crystal	space group	case	functional	remark	defect formation enthalpy ΔH<sub>f</sub> [eV]
ordered Ga<sub>0.2</sub>Al<sub>0.8</sub>As	Cm, no. 8	neutral H<sub>i</sub>, 30-atom cell, from the pure elements	MACE-MPA-0 (machine-learned potential)	-	1.12
L12 Pd<sub>3</sub>Sn	Pm-3m, no. 221	neutral Va<sub>Pd</sub>, 32-atom cell, Sn-rich	PET-OMat-S (machine-learned potential)	-	0.56
B2AsSb	P-4m2	neutral Sb vacancy, 32-atom cell, from the pure elements	r2SCAN meta-GGA	doubtful: it includes the strain energy of another functional's geometry	5.14
ordered ZnSe<sub>0.5</sub>Te<sub>0.5</sub>	R3m, no. 160	neutral Va<sub>Se</sub>, 28-atom cell, from the pure elements	DFT-LDA	doubtful: it includes the strain energy of another functional's geometry	3.59
Al<sub>2</sub>NP	R3m, no. 160	neutral O<sub>i</sub>, under -1.5% of biaxial strain in the (0001) plane (on the ordered crystal's own axes), 28-atom cell, from the pure elements	SevenNet-0 (machine-learned potential)	-	-2.31
Ni<sub>4</sub>P<sub>4</sub>SrZr	C2/m, no. 12	neutral Ni<sub>P</sub> (site 1 of 2), 30-atom cell, from the pure elements	r2SCAN meta-GGA	-	1.60
ordered W<sub>0.5</sub>Mo<sub>0.5</sub>N	P3m1, no. 156	neutral Va<sub>N</sub> (site 3 of 4), 32-atom cell, from the pure elements	PW91	doubtful: it includes the strain energy of another functional's geometry	1.50
beta-LiAl	Fd-3m	neutral Li interstitial, 32-atom cell, Al-rich	optB88-vdW	doubtful: it includes the strain energy of another functional's geometry	2.47
MoS<sub>2</sub>Se<sub>2</sub>V	P-6m2, no. 187	neutral Va<sub>Mo</sub>, 24-atom cell, from the pure elements	PBE+D3(BJ)	-	6.84
GeNi<sub>2</sub>Pt<sub>2</sub>Si<sub>3</sub>	Pm, no. 6	neutral Va<sub>Pt</sub> (site 2 of 2), 32-atom cell, from the pure elements	PET-OMat-S (machine-learned potential)	-	1.93
P2-NaCoO2	P63/mmc	neutral Co vacancy, 32-atom cell, from the pure elements	DFT (PBEsol)	-	3.35
CN<sub>2</sub>Nb<sub>6</sub>	P-3m1, no. 164	neutral Va<sub>C</sub>, 36-atom cell, from the pure elements	MACE-MPA-0 (machine-learned potential)	-	2.26
TaSiC2	P63mc	neutral C interstitial, 32-atom cell, from the pure elements	DFT (PBEsol)	doubtful: it includes the strain energy of another functional's geometry	1.66
Mg<sub>3</sub>As<sub>2</sub> (trimagnesium diarsenide)	P4<sub>2</sub>/nmc, no. 137	neutral Va<sub>As</sub> (site 2 of 3), 40-atom cell, Mg-rich	DFT (PBEsol)	-	1.59
MoS<sub>2</sub>Se<sub>2</sub>W	Pm, no. 6	neutral S<sub>Se</sub> (site 4 of 4), 24-atom cell, from the pure elements	DFT-LDA	doubtful: it includes the strain energy of another functional's geometry	-0.74
Sr2ZrTiO6	I4/m	neutral Sr vacancy, 30-atom cell, from the pure elements	DFT (PBEsol)	-	8.91